AbbA/BaC-stacked SnSSe over GaSe (Se, Sn and S planes from the bottom up) (sites lettered from the bottom, anions in capitals, strained to a common lattice) was studied in LDA (remark: not checked against measurements), where its interlayer spacing d (between the facing atomic planes) equals 3.021 Å, its electrostatic potential difference (vacuum above minus vacuum below) equals -395.8 mV, its interlayer shear phonon frequency with the layers treated as rigid equals 15.7 cm^-1 and its interlayer breathing frequency ωLB in the rigid-layer model equals 28.7 cm^-1.